Simulation summary

Formula & Symmetry & Functional & Result \\
\hline
ZnLaSbO & #129 & HSE & calculated minimum direct band gap 0.59 eV; calculated band gap with SOC 0.35 eV \\
Sn$_{2}$Se$_{3}$ & #62 & r2SCAN's bands fitted to HSE06's (with spin-orbit coupling) & E$_{g}$ used (HSE06+SOC) 0.46 eV \\